Cr1 Ru1 Ti1 Zr1 [P4mm]; MACE-MPA-0 (machine-learned potential); elastic constant C<sub>44</sub> 37.10 GPa; polycrystalline Poisson's ratio ν (Hill average) 0.330; longitudinal sound speed in the polycrystalline material 5.306 km s⁻¹; polycrystalline shear wave velocity 2.675 km s⁻¹; Debye temperature Θ<sub>D</sub> from the average sound velocity 356.1 K
Ir2 Nb1 Rh1 [P4/mmm]; SevenNet-l3i5 (machine-learned potential); elastic constant C<sub>44</sub> 106.0 GPa; polycrystalline Poisson's ratio ν (Hill average) 0.360; longitudinal sound speed in the polycrystalline material 5.051 km s⁻¹; polycrystalline shear wave velocity 2.360 km s⁻¹; Debye temperature Θ<sub>D</sub> from the average sound velocity 319.8 K
Co1 N1 Ni2 Pt1 [P4/mmm]; MACE-MPA-0 (machine-learned potential) (remark: not the ground state); elastic constant C<sub>44</sub> 88.14 GPa; highest phonon frequency at q = 0 for the cell used in the calculation 504.0 cm^-1; polycrystalline Poisson's ratio ν (Hill average) 0.334; longitudinal sound speed in the polycrystalline material 5.223 km s⁻¹; polycrystalline shear wave velocity 2.606 km s⁻¹; Debye temperature Θ<sub>D</sub> from the average sound velocity 393.1 K
ordered In<sub>0.4</sub>Al<sub>0.6</sub>As<sub>0.8</sub>P<sub>0.2</sub> [R3m]; PET-OMAD-S (machine-learned potential); elastic constant C<sub>44</sub> 26.87 GPa; polycrystalline Poisson's ratio ν (Hill average) 0.293; empirical Vickers hardness estimate 4.630 GPa; longitudinal sound speed in the polycrystalline material 4.898 km s⁻¹; polycrystalline shear wave velocity 2.650 km s⁻¹; Debye temperature Θ<sub>D</sub> from the average sound velocity 303.6 K
ordered ZrGa<sub>0.5</sub>Al<sub>1.5</sub> [R-3m]; DFT-PBEsol; elastic constant C<sub>44</sub> 96.70 GPa; polycrystalline Poisson's ratio ν (Hill average) 0.186; longitudinal sound speed in the polycrystalline material 6.792 km s⁻¹; polycrystalline shear wave velocity 4.217 km s⁻¹; Debye temperature Θ<sub>D</sub> from the average sound velocity 537.5 K
ordered Cs<sub>0.5</sub>K<sub>0.5</sub>TlPb [P4mm]; DFT-HSE06; elastic constant C<sub>44</sub> 4.88 GPa; polycrystalline Poisson's ratio ν (Hill average) 0.262; longitudinal sound speed in the polycrystalline material 1.805 km s⁻¹; polycrystalline shear wave velocity 1.025 km s⁻¹; Debye temperature Θ<sub>D</sub> from the average sound velocity 98.90 K
Co1 O2 Sr1 [P3<sub>1</sub>21]; rigid-ion Morse (force field); elastic constant C<sub>44</sub> 22.60 GPa; highest phonon frequency at q = 0 for the cell used in the calculation 643.4 cm^-1; polycrystalline Poisson's ratio ν (Hill average) 0.367; longitudinal sound speed in the polycrystalline material 4.791 km s⁻¹; polycrystalline shear wave velocity 2.197 km s⁻¹; Debye temperature Θ<sub>D</sub> from the average sound velocity 294.8 K
Al1 Hf2 Zr1 [P4/mmm]; MACE-MPA-0 (machine-learned potential); elastic constant C<sub>44</sub> 82.58 GPa; polycrystalline Poisson's ratio ν (Hill average) 0.313; longitudinal sound speed in the polycrystalline material 4.545 km s⁻¹; polycrystalline shear wave velocity 2.373 km s⁻¹; Debye temperature Θ<sub>D</sub> from the average sound velocity 288.5 K
C1 Hf3 N3 Ta1 [P3m1]; PET-OMat-S (machine-learned potential); elastic constant C<sub>44</sub> 107.8 GPa; polycrystalline Poisson's ratio ν (Hill average) 0.261; longitudinal sound speed in the polycrystalline material 5.678 km s⁻¹; polycrystalline shear wave velocity 3.231 km s⁻¹; Debye temperature Θ<sub>D</sub> from the average sound velocity 472.1 K